At the band alignment in G0W0 (on r²SCAN's bands) level, a (110)-oriented surface of ordered Sn0.75Ge0.25S2 (space group P-4, #81) (remark: from the mean of two faces 0.5 eV apart) shows a G0W0 ionization potential of the most stable surface of 7.80 eV and an EA (G0W0) of 4.44 eV.
According to DFT (r2SCAN), Ba2Sr(O2)3 (space group C2/m, #12) has a cell volume per atom of 16 Å³ per atom.